We ran PBE0-D3(BJ)//ωB97X-D3(BJ) on gaseous FeBr2(CO)2 (name: dibromodicarbonyliron) (remark: not checked against measurements) and found that its vertical ionization energy is 8.95 eV, its vertical electron affinity is 2.04 eV, its adiabatic electron affinity is 2.75 eV and its anion vertical detachment energy is 3.16 eV.
We ran B2GP-PLYP-D3(BJ)//ωB97X-D3(BJ) on gaseous MoCpMe(CO) (name: carbonyl(cyclopentadienyl)(methyl)molybdenum) (remark: not checked against measurements; a ground state's spin is unsure) and found that its vertical ionization energy is 7.08 eV, its adiabatic ionization energy is 6.14 eV, its vertical electron affinity is 1.25 eV and its adiabatic electron affinity is 1.48 eV.
When gaseous Hf(OMe)4(CO) (name: carbonyltetramethoxohafnium) is calculated with B2GP-PLYP-D3(BJ)//ωB97X-D3(BJ) (remark: not checked against measurements), the vertical ionization energy is 9.63 eV, the adiabatic ionization energy is 8.68 eV, the adiabatic electron affinity is 0.29 eV and the anion vertical detachment energy is 1.55 eV.
When gaseous WO2(NH2)2 (name: diamidodioxotungsten) is calculated with ωB97M-V//ωB97X-D3(BJ) (remark: not checked against measurements), the vertical ionization energy is 10.06 eV, the adiabatic ionization energy is 9.91 eV, the adiabatic electron affinity is 0.72 eV and the anion vertical detachment energy is 2.20 eV.
We ran CCSD(T)//ωB97X-D3(BJ) on gaseous Al(OMe) (name: methoxoaluminium) (remark: not checked against measurements) and found that its vertical ionization energy is 8.86 eV and its adiabatic ionization energy is 8.74 eV.
When gaseous BaF2 (name: barium difluoride) is calculated with ωB97M-V//ωB97X-D3(BJ) (remark: not checked against measurements), the vertical ionization energy is 11.06 eV, the adiabatic ionization energy is 10.08 eV, the vertical electron affinity is 0.38 eV, the adiabatic electron affinity is 0.44 eV and the anion vertical detachment energy is 0.50 eV.
When gaseous AsHEt (name: ethylhydridoarsenic) is calculated with r²SCAN-D4//ωB97X-D3(BJ) (remark: not checked against measurements), the vertical ionization energy is 8.63 eV, the vertical electron affinity is 0.81 eV, the adiabatic electron affinity is 0.94 eV and the anion vertical detachment energy is 0.93 eV.
When gaseous ZrI (name: zirconium monoiodide) is calculated with B2GP-PLYP-D3(BJ)//ωB97X-D3(BJ) (remark: a ground state's spin is unsure), the vertical ionization energy is 6.39 eV.
When gaseous Ti(NEtMe)3 (name: tris(ethylmethylamido)titanium) is calculated with PBE0-D3(BJ)//ωB97X-D3(BJ) (remark: not checked against measurements), the vertical ionization energy is 5.79 eV, the adiabatic ionization energy (the cation is rearranged) is 5.21 eV, the adiabatic electron affinity is 0.20 eV and the anion vertical detachment energy is 0.56 eV.
When gaseous MoCp(allyl)(CO)2 (name: (allyl)dicarbonyl(cyclopentadienyl)molybdenum) is calculated with ωB97M-V//ωB97X-D3(BJ) (remark: not checked against measurements), the vertical ionization energy is 7.06 eV, the adiabatic ionization energy is 6.66 eV, the adiabatic electron affinity (the anion is rearranged) is 0.25 eV and the anion vertical detachment energy (the anion is rearranged) is 2.33 eV.
We ran CCSD(T)//ωB97X-D3(BJ) on gaseous Ru(CO)3(N2) (name: tricarbonyl(dinitrogen)ruthenium) (remark: not checked against measurements) and found that its vertical ionization energy is 8.12 eV, its adiabatic ionization energy is 7.37 eV, its vertical electron affinity is 1.01 eV, its adiabatic electron affinity is 1.44 eV and its anion vertical detachment energy is 1.92 eV.
When gaseous InH(NH2)2 (name: diamidohydridoindium) is calculated with B2GP-PLYP-D3(BJ)//ωB97X-D3(BJ) (remark: not checked against measurements), the vertical ionization energy is 8.84 eV, the adiabatic ionization energy is 8.39 eV, the adiabatic electron affinity is 0.27 eV and the anion vertical detachment energy is 1.08 eV.
We ran B2GP-PLYP-D3(BJ)//ωB97X-D3(BJ) on gaseous La(SiH3)Cl2 (name: dichloro(silyl)lanthanum) (remark: not checked against measurements) and found that its vertical ionization energy is 8.39 eV, its adiabatic ionization energy is 7.52 eV, its vertical electron affinity is 1.42 eV, its adiabatic electron affinity is 1.57 eV and its anion vertical detachment energy is 1.67 eV.
When gaseous AlHEt2 (name: diethylhydridoaluminium) is calculated with PBE0-D3(BJ)//ωB97X-D3(BJ), the vertical ionization energy is 8.96 eV and the adiabatic ionization energy is 8.34 eV.
When gaseous Sc(SiH3)3 (name: tris(silyl)scandium) is calculated with r²SCAN-D4//ωB97X-D3(BJ) (remark: not checked against measurements), the vertical ionization energy is 8.20 eV, the adiabatic ionization energy (the cation is rearranged) is 6.16 eV, the vertical electron affinity is 1.80 eV, the adiabatic electron affinity is 2.15 eV and the anion vertical detachment energy is 2.29 eV.
We ran B2GP-PLYP-D3(BJ)//ωB97X-D3(BJ) on gaseous Ru(allyl)(CO) (name: (allyl)(carbonyl)ruthenium) (remark: not checked against measurements) and found that its vertical ionization energy is 7.76 eV and its adiabatic ionization energy is 6.96 eV.